{"formula": "clean rutile SnO2(110) slab", "case": "ordered monolayer of the carboxylic acid C7HF5O2 (R-COOH → RCOO* + H*, R = pentafluorophenyl, H* on a surface anion), 3.11 molecules per square nanometre, with 2 in the computational cell", "xc": "rev-vdW-DF2", "remark": "sensitive to the slab's thickness", "average number of bonds to the surface [per molecule]": 1.5, "average length of the bonds between the molecule's oxygen and surface tin [Å]": 2.17}
{"formula": "Au(111) (clean surface)", "case": "ordered monolayer of the sulfonic acid C6H6O3S (R-SO3H → RSO3* + ½ H2, R = phenyl), 4.58 molecules per square nanometre, with 2 in the computational cell", "xc": "rev-vdW-DF2", "remark": "without the herringbone reconstruction", "average number of bonds to the surface [per molecule]": 3, "average length of the bonds between the molecule's oxygen and surface gold [Å]": 2.37}
{"formula": "Si(111), with one OH on each top Si atom", "case": "ordered monolayer of the aminosilane C10H17NSi (O-H* + R-SiMe2(NMe2) → O-SiMe2R* + HNMe2, R = phenyl), 2.23 molecules per square nanometre, with 2 in the computational cell", "xc": "rev-vdW-DF2", "average number of bonds to the surface [per molecule]": 1, "average length of the bonds between the molecule's silicon and surface oxygen [Å]": 1.67}
{"formula": "bare Ag(111)", "case": "ordered monolayer of C6H6O (R-OH → RO* + ½ H2, R = phenyl), 4.63 molecules per nm², 2 per cell", "xc": "rev-vdW-DF2", "average number of bonds to the surface [per molecule]": 3, "average length of the bonds between the molecule's oxygen and surface silver [Å]": 2.32}